DFT results

PBEsol predicts that hafnium monosilicide (space group Fm-3m) (remark: without LO-TO splitting) has a highest zone-center phonon frequency of 351 cm-1.